Simulation summary

## Co(CH$_{2}$CHCH$_{2}$)(CO)$_{3}$* → Co(CH$_{2}$CHCH$_{2}$)(CO)$_{2}$* + CO* on Co/Si-terminated CoSi$_{2}$(110)
harmonic transition-state theory on rev-vdW-DF2 results
remark: this method missed its lab check on barriers; an adsorbed state has a lower form, perhaps behind a barrier; DFT didn't follow the whole path
log10 of the forward rate constant in s⁻¹ at 200 °C: 10.4
log10 of the forward rate constant in s⁻¹ at 300 °C: 10.6
log10 of the forward rate constant in s⁻¹ at 400 °C: 10.8